Computed values

Crystal & System & Method & Remark & Fermi contact term of the ¹¹⁹Sn hyperfine interaction [MHz] & ¹¹⁹Sn dipolar hyperfine coupling T (A∥ = a_iso + 2T) [MHz] \\
\hline
rutile tin dioxide & complex of H in an interstitial position and a Ga-on-Sn substitution, charge +1, spin 1/2, about C1 symmetry, nucleus: Sn with 6 O at 2.02 to 2.18 Å, 2.18 Å from the atom with the most spin & r2SCAN on HSE06 geometries & the isotropic part lacks core polarization & 126 & 5.58 \\